Calculated properties

Crystal; Symmetry; Case; Functional; Remark; Result
La2YTi3O9; #164; -; DFT-PBE; -; volume per atom 12.2 Å³ per atom
ReSTe; -; sheet; DFT-PBEsol; -; D(E) averaged from about 0.2 eV below to about 0.2 eV above EF 0.741 states/eV per atom
CdPTe3; #12; biaxially strained by -3% in the (001) plane; PBEsol+D3(BJ); doubtful: the gap is so narrow that the bands may be crossed or inverted; computed smallest valence-to-conduction band gap at the same k-point 0.314 eV
CeHgSn; #186; -; PBE+D3; -; net magnetic moment μ 0.34 Bohr magnetons per atom